Task: estimate the r²SCAN+rVV10 result for amorphous 64.4ZnO–22.6MgO–7.9Ga₂O₃–5.1Al₂O₃ (mol%) (remark: a learned potential made the glass; this method failed its lab check; its conductivities tend to be low).
Answer: κAF at room temperature 0.835 W/(m K) and Dth at room temperature 0.314 mm²/s

Task: estimate the r²SCAN result for amorphous Si91La9 oxynitride with 6% N (remark: a learned potential made the glass).
Answer: formation energy E_f -2.834 eV/atom

Task: estimate the r²SCAN+rVV10 result for amorphous 41.4In₂O₃–31Ga₂O₃–27.6SnO₂ (mol%) (remark: a learned potential made the glass).
Answer: mass density ρm 6.30 g/cm³

Task: estimate the r²SCAN+rVV10 result for amorphous 70SiO₂–30CaO (mol%) (remark: a learned potential made the glass).
Answer: harmonic heat capacity at 100 K 0.288 J/g·K, harmonic heat capacity at 150 K 0.439 J/g·K, harmonic heat capacity at 200 K 0.559 J/g·K, harmonic heat capacity at 250 K 0.656 J/g·K, harmonic heat capacity at room temperature 0.734 J/g·K and harmonic heat capacity at 400 K 0.852 J/g·K